With hybrid DFT (HSE06), we obtain for an O atom (bonded to 2 Si at 1.62 to 1.68 Å with an angle of 116°; 3.0 Å from the defect's centre; 0.4 Å into the amorphous SiO2 from the interface) at a Ge dangling bond (backed by two Si and one Ge) (charge 0; spin moment 1 μB; 1.4 Å into the Si0.75Ge0.25 from the interface) in a stack of relaxed-Si0.75Ge0.25(001)/SiO2 heterostructure (remark: one small model of the interface; the alloy is an ordered stand-in) an intrinsic-atomic-orbital (IAO) charge of O (ground state) of -0.90 e.